First-principles data

trigonal strontium metatantalate (P-31m), -1.2% (10-10) biaxial strain by r2SCANh → calculated lowest direct band-gap energy E_dir 5.833 eV; vs measured: unstrained SrTa2O6 (orthorhombic, Pnma): band gap = 4.4 eV
orthorhombic Pt3PdNi4 (Pmm2) by GGA-PBEsol → heat of formation -0.01 eV/atom
orthorhombic indium(I) selenide (Pnnm), at p = 2 GPa by r²SCAN → longest Se–neighbour distance in the first coordination sphere 3.134 Å, ΔV/V0 -5.504 %
Be2AlGaSi2P6 (P1) by HSE → mass per unit volume 2.785 g/cm^3, ⟨dNN⟩ 2.208 Å, a-axis length 6.366 Å, lattice parameter b 6.368 Å, c-axis lattice parameter 7.076 Å, mean bond length between the P site and its 4 nearest neighbours 2.262 Å
SnTa2S2Se4 (P3m1) by MACE-MPA-0 (machine-learned potential) (remark: doubtful: it includes the strain energy of another functional's geometry) → heat of formation -0.56 eV/atom
wurtzite SiGe (P63mc) by MACE-MPA-0 (machine-learned potential) → volume per atom 21.9 Å³/atom
triclinic C6H5BrN2 (P-1) by r2SCAN+D3(BJ) → heat of formation -0.06 eV/atom
hexagonal WAu5 (P-62m) by EAM (force field) → volume per atom 17.3 Å³/atom